Calculated properties

Crystal  System  Theory  Remark  Average length of the stretching bonds [Å]
α-cristobalite SiO2(101) slab bearing 4.9 single silanols (≡Si-OH) per square nanometer of surface  band of the Si-O stretch of OH bonded to Si (mixed with the bend of OH bonded to Si; motion of the slab's own bonds; the lower in wavenumber of 2 such; 2 modes per cell) at the reacting site after the step O-Ru(C5H5)* + H2O + H2O → O-Ru(OH)* + CpH + H2O (earlier: RuCp2 binds at O-H and loses Cp as CpH), 1.6 nm² cell  rev-vdW-DF2  the product may have lower forms  1.650